Compound	System	Functional	Remark	Result
Ge-doped cubic BN (F-43m) with 3.12% of the B sites substituted (2.7×10²¹ cm⁻³)	neutral dopants in a periodic supercell, undoped r2SCAN lattice parameters, without SOC	TASK on r²SCAN geometries	not checked against measurements	Fermi energy measured from the bottom of the conduction band in the dopant-free host with as many added electrons and a uniform neutralizing background 0.790 eV
I-substituted SnO2 (P42/mnm, 1.04% of the O sublattice, dopant concentration 5.7×10²⁰ cm⁻³)	supercell with periodic neutral dopants, lattice constants from r2SCAN for the undoped host, m site, no spin-orbit	TASK on r²SCAN geometries	not checked against measurements; another form is close in energy, and other methods may prefer it	Fermi energy measured from the bottom of the conduction band in the dopant-free host with as many added electrons and a uniform neutralizing background 0.829 eV
wurtzite CdSe (P63mc) with Br on 2.78% of the Se sites (4.9×10²⁰ cm⁻³)	periodic array of neutral dopants, at the undoped r2SCAN+rVV10 lattice, no spin-orbit coupling	HSE06 on r²SCAN geometries	not checked against measurements	εF − εc 1.106 eV
AlSb (F-43m) with Te on 3.12% of the Sb sites (5.4×10²⁰ cm⁻³)	periodic array of neutral dopants, at the undoped r2SCAN+rVV10 lattice, no spin-orbit coupling	TASK on r²SCAN geometries	not checked against measurements; the sampled k-points may miss some valleys	εF − εc 0.195 eV
In2O3:Re (Ia-3, [Re] = 9.5×10²⁰ cm⁻³, 3.12% of In sites)	neutral impurity under periodic boundary conditions, site surrounded by 6 O, site-symmetry group -3, cell held at the undoped r2SCAN lattice, without spin-orbit coupling	r2SCAN meta-GGA	not checked against measurements	Fermi energy measured from the bottom of the conduction band for rigid filling of the undoped host bands with as many electrons 1.207 eV; Fermi-level density of states N(EF) for the same number of electrons in rigid host bands 1.6e+21 per eV per cm³
AlN (space group P63mc) doped with 1.3×10²¹ cm⁻³ O (2.78% of the N sublattice)	neutral dopants in a periodic supercell, undoped r2SCAN lattice parameters, without SOC	LAK on r²SCAN geometries	not checked against measurements; the sampled k-points may miss some valleys	Fermi energy measured from the bottom of the conduction band in the dopant-free host with as many added electrons and a uniform neutralizing background 0.851 eV
InN (P63mc) with Ge on 1.39% of the In sites (4.5×10²⁰ cm⁻³)	periodic array of neutral dopants, at the undoped r2SCAN lattice, no spin-orbit coupling	r2SCAN meta-GGA	not checked against measurements	Fermi energy measured from the bottom of the conduction band in the dopant-free host with as many added electrons and a uniform neutralizing background 1.255 eV
rutile GeO2 (P42/mnm) doped with Sb on 6.25% of the Ge sites (2.2×10²¹ cm⁻³)	neutral dopants in a periodic supercell, undoped r2SCAN lattice parameters, without SOC	r2SCAN meta-GGA	not checked against measurements	εF − εc 1.495 eV
MgZnO2 (Pmc21) with Ce on 12.5% of the Mg sites (2.6×10²¹ cm⁻³)	ordered alloy, periodic array of neutral dopants, at the undoped r2SCAN lattice, no spin-orbit coupling	TASK on r²SCAN geometries	not checked against measurements	Fermi energy measured from the bottom of the conduction band for rigid filling of the undoped host bands with as many electrons 1.484 eV; Fermi-level density of states N(EF) for the same number of electrons in rigid host bands 3.4e+21 per eV per cm³
rutile GeO2 (P42/mnm) doped with F on 2.08% of the O sites (1.5×10²¹ cm⁻³)	neutral dopants in a periodic supercell, undoped r2SCAN lattice parameters, without SOC	r2SCAN meta-GGA	not checked against measurements	εF − εc 1.261 eV
anatase TiO2 (I41/amd) containing 1.8×10²¹ cm⁻³ substitutional Sb on Ti sites (6.25% site fraction)	neutral dopants in a periodic supercell, undoped r2SCAN lattice parameters, without SOC	r2SCAN meta-GGA	not checked against measurements	Fermi energy measured from the bottom of the conduction band in the dopant-free host with as many added electrons and a uniform neutralizing background 0.450 eV
ZnO (space group P63mc) doped with 1.2×10²¹ cm⁻³ Bi (2.78% of the Zn sublattice)	neutral dopants in a periodic supercell, undoped r2SCAN lattice parameters, without SOC	TASK on r²SCAN geometries	not checked against measurements	εF − εc 0.889 eV